Computed values

According to DFT-HSE06, the (10-10) surface of ZrCoC [P-62m] (10.3 Å film) has a calculated bandgap energy of 0.00 eV.
At the WC level, the (311) surface of Ir2Si [Fm-3m] (11.8 Å film) shows a calculated bandgap energy of 0.00 eV.
According to DFT-HSE06, CuAuLi8 [I41/a] has a calculated bandgap energy of 0.00 eV.
According to DFT-PBEsol, the Y3Ag2Al (10-10) surface [P-3m1] (13.1 Å thick film) has a calculated bandgap energy of 0.00 eV.
According to DFT-HSE06, the Tl5BiSe4 (010) surface [C2/m] (4.3 Å thick film) has a calculated bandgap energy of 2.01 eV.
According to DFT (LDA), Ta5W [P4/mmm] has a calculated bandgap energy of 0.00 eV.
According to HISS, the TaMo2CN2 (11-20) surface [P-6m2] (7.2 Å thick film) has a calculated bandgap energy of 0.00 eV.
At the DFT-HSE06 level, Fe3Al [P63/mmc] shows a calculated bandgap energy of 0.00 eV. Experimentally, Fe3Al (Fm-3m) has a band gap of 0 eV (metallic, no gap).
According to AM05, the Au5Cu3 (110) surface [P4/mmm] (10.0 Å thick film) has a calculated bandgap energy of 0.00 eV.
At the DFT-r2SCAN level, the Pb2RuBiO6 (001) surface [P21/c] (4.2 Å thick film) (remark: not the ground state; doubtful: the gap is so narrow that the bands may be crossed or inverted) shows a calculated bandgap energy of 0.11 eV.
At the HSE06+D3(BJ) level, a nanosheet of InGaSe3 [C2/m] (2L) shows a calculated bandgap energy of 1.73 eV.
According to DFT (LDA), Mn2Ni4Zn3 [C2/m] has a calculated bandgap energy of 0.00 eV.
According to DFT-HSE06, RuNiAl2 [P4/mmm] has a calculated bandgap energy of 0.00 eV.
According to DFT-HSE06, Y8Co3IrPd2 [Pm] has a calculated bandgap energy of 0.00 eV.
According to HSE06+D3(BJ), a sheet of Hf2Zr2SnS10 [C2/m] (2 layers) has a calculated bandgap energy of 1.75 eV.
According to DFT-PBEsol, the MnAuO3 (100) surface [P21/m] (13.3 Å thick film) (remark: not the ground state) has a calculated bandgap energy of 0.00 eV.
According to DFT (LDA), Li2ZnSi [F-43m] (remark: doubtful: the gap is so narrow that the bands may be crossed or inverted) has a calculated bandgap energy of 0.14 eV.
At the DFT (LDA) level, Pt2Ni2GeTi [P4mm] shows a calculated bandgap energy of 0.00 eV.
At the DFT-HSE06 level, the (10-11) surface of HoOF [R-3m] (9.7 Å film) (remark: doubtful) shows a calculated bandgap energy of 4.67 eV.
According to DFT-HSE06, CuPtSb [F-43m] has a calculated bandgap energy of 0.00 eV.
At the DFT-HSE06 level, YbCoNiSi2 [F222] shows a calculated bandgap energy of 0.00 eV.
At the DFT-HSE06 level, the (110) surface of Hf3Pd5 [P4/mmm] (7.2 Å film) shows a calculated bandgap energy of 0.00 eV.
At the DFT-HSE06 level, HfZr7C4N [R3m] shows a calculated bandgap energy of 0.00 eV.
At the DFT (LDA) level, the (110) surface of Y4CN [Imma] (10.0 Å film) shows a calculated bandgap energy of 0.00 eV.